| formula | symmetry | system | method | result | experiment |
|---|---|---|---|---|---|
| Pd8AlGe2 | Immm | - | r²SCAN | theoretical band gap 0.00 eV | - |
| orthorhombic Zr₂AlSi | Amm2 | - | r²SCAN | average volume per atom 18.8 Å³/atom | - |
| monoclinic ordered Hf₀.₅Zr₀.₅O₂ | P2₁/c | - | r²SCAN | ρ_calc 7.00 g cm⁻³; cohesive energy 7.62 eV per atom | - |
| Hg2CdZnS4 | P2 | - | r²SCAN | magnetization M 0.00 μ_B/atom | - |
| Li4SrSi2S2 | P-3m1 | (01-11) surface | r²SCAN | surface energy γ 0.55 J/m² | - |
| GdO | R-3m | (11-26) surface | r2SCAN+rVV10 | surface energy γ 1.07 J/m² | - |
| rhombohedral Pt₂Ti₉N₈ | R3̄m | (0001)-oriented surface, slab: large | r²SCAN | F adsorption energy (r2SCAN) 0.23 eV | - |
| chalcopyrite In₀.₅Ga₀.₅As | - | (001)-oriented surface | r²SCAN | surface energy γ 0.83 J/m² | - |
| hexagonal TiBeGe | P6₃/mmc | (101̄1)-oriented surface | r²SCAN | WF 3.90 eV | - |
| hexagonal Sc₃V₂Si₃ | P6₃/mcm | - | r²SCAN | heat of formation -0.72 eV per atom | - |
| Ca4TeO7 | P21 | - | HSE | magnetization M 0.00 μ_B/atom | - |
| ZrO2 | Pnma | - | r²SCAN | shear modulus 46 GPa; elastic modulus (E) 117 GPa | ZrO2 (monoclinic, P21/c): shear modulus 97 GPa (polycrystal, extrapolated to zero porosity); ZrO2 (phase not stated): Young's modulus 205 GPa (298 K, typical structural ceramic) |
| A15 V3Sb | Pm-3n | - | GGA-PBEsol | bulk modulus B0 191 GPa | - |
| monoclinic YSb₃Se₆ | P2₁/m | - | r2SCAN+rVV10 | ρ_calc 5.54 g cm⁻³; energy relative to the most stable decomposition products 12 meV/atom; cohesive energy 3.63 eV per atom | - |
| SiNF | Pca21 | - | r²SCAN | average volume per atom 12.0 Å³/atom | - |
| tetragonal Ti₃NbTc₄ | I4/mmm | (101)-oriented surface | r²SCAN | surface energy γ 2.98 J/m² | - |
| B20 CoGe | P213 | (100) surface, sites: 2 | RPA, on RPBE's structures | CO adsorption energy (RPA) -1.54 eV | - |
| Pd5AgAu3In | C2/m | (001) surface | r²SCAN | surface energy γ 1.08 J/m² | - |
| monoclinic Nd₂Re₃B₆ | C2/c | (111̄)-oriented surface | r²SCAN | surface energy γ 1.88 J/m² | - |
| orthorhombic W₇Tc₅Zn₂Si₂₂ | Cmmm | - | GGA-PBEsol | shear modulus 178 GPa; elastic modulus (E) 424 GPa | - |
| MgAl2Si2As2 | R-3m | - | HSE06+D3 | theoretical band gap 0.44 eV | - |
| K2SnO2 | P212121 | - | HSE | theoretical lowest direct bandgap 3.18 eV; theoretical Eg (with SOC) 3.17 eV | - |
| orthorhombic LaPt | Cmcm | face: (0 1 0) | a learned potential, on slabs that it relaxed and DFT didn't | weighted surface energy ⟨γ⟩ from the Wulff construction (slabs optimised with an ML potential, not with DFT) 1.20 J/m²; relative area of the predominant {hkl} family on the equilibrium crystal shape (ECS), from MLIP-optimized slabs without DFT reoptimization 47 %; Wulff shape flatness (MLIP-relaxed slabs, no DFT relaxation) 1.01; elongation of the Wulff polyhedron based on surface slabs relaxed by a machine-learned force field instead of DFT 1.08; sphericity Ψ of the Wulff construction from slabs optimized with a machine-learned interatomic potential and not with DFT 0.92; relative area of the {010} form in the equilibrium morphology (slabs optimised with a machine-learning force field, not by DFT) 21 % | - |
| triclinic USc₆C₆ | P1 | He at an interstitial site | r²SCAN | binding energy of a single interstitial He atom -0.70 eV; relaxation volume Ω_rel of an interstitial helium atom 3.6 Å3; change in total magnetization of the cell upon insertion of one He atom 0.00 μ_B | - |